Computed values

DFT (PBEsol) run on wurtzite-type GaN with calcium substituted on 16.7% and silicon on 16.7% of the cation sites, (0001) film, biaxial strain ε = 0%, one quasi-random cation arrangement in a Ga32Ca8Si8N48 cell (remark: the same calculation in HSE06 missed its lab check) finished: calculated band-gap energy (counting any defect levels) = 1.4 eV
HSE06 on r²SCAN+rVV10 geometries run on anatase-type TiO2–HfO2 superlattice with (100) stacking, period: 3 + 1 cation planes, stress: zero, space group: P21/m (remark: not checked against measurements) finished: calculated band-gap energy = 3.7 eV
HSE06 on r²SCAN+rVV10 geometries run on an antiparallel bilayer of CdI2-type ZnBr2 on HfSe2 in AbC BaC stacking, sites lettered from the bottom, anions in capitals, strained to a common lattice (remark: not checked against measurements) finished: calculated band-gap energy = 1.2 eV
HSE06 on r²SCAN+rVV10 geometries run on polar orthorhombic (Pca21) ZrO2 with Be on 3.12% of the cation sites and compensating vacancies on 1.56% of the O sites, ε = 0% (biaxial), (001) film, Zr31BeO63 SQS supercell, uniform P reversal, spacer and polar layers trading places finished: calculated band-gap energy (at the transition state) = 5.6 eV
HSE06 on r²SCAN+rVV10 geometries run on 6-layer stack of BN in Ab Bc Ca Bc Ab Bc stacking, stacking order: bottom → top, anions: uppercase (remark: not checked against measurements) finished: calculated band-gap energy = 5.5 eV
DFT-LDA run on a parallel bilayer of MgBr2 in AbC AbC stacking, sites lettered from the bottom, anions in capitals (remark: not checked against measurements) finished: calculated band-gap energy = 4.6 eV
DFT-LDA run on zinc blende AlN with Be on 25% of the cation sites and Ti on 25% of the cation sites, stress-free, one quasi-random Al24Be12Ti12N48 cell (remark: the same calculation in HSE06 missed its lab check) finished: calculated band-gap energy (counting any defect levels) = 1.6 eV